Calculated properties

| Formula | Case | Functional | Mean length of the Sn atom's bonds to the host (in the top atomic layer) [Å] | Mean length of the Sn atom's bonds to the host (in the third atomic layer (between the dimer rows)) [Å] | Mean length of the Sn atom's bonds to the host (in the third atomic layer (under a dimer row)) [Å] | Mean length of the Sn atom's bonds to the host (in the ninth atomic layer) [Å] |
|---|---|---|---|---|---|---|
| H-covered 3C-SiC(001)-2×1 | neutral Sn atom on Si's site, 1.52 nm² cell | r2SCAN+rVV10 | 2.79 | 2.09 | 2.11 | 2.09 |